r²SCAN-L gives Ba2RhPdGa in P4/nmm (remark: doubtful: it includes the strain energy of another functional's geometry) an E_f of -0.6 eV atom⁻¹.